DFT results

When tetragonal H4ScNF4 (#140) (external pressure of 2 GPa) is calculated with GLLB-SC, the effective mass of electrons is 0.64 m_e.